Computed values

a Si vacancy near the interface of SiO2 on 4H-SiC(11-20), 0.7 Å into the 4H-SiC from interface 2, at a site bonded to 3 C + 1 O by HISS (remark: one site in one model; a metastable level in HSE06; the defect moves or rebonds away from this site; includes a wider rearrangement of the stack; its rebonding leaves an atom further out short of a bond; a broken-symmetry spin state; the same calculation in HSE06 missed its lab check) → defect level (+1/0) above EV of 4H-SiC 3.16 eV, defect level (0/-1) above EV of 4H-SiC 2.14 eV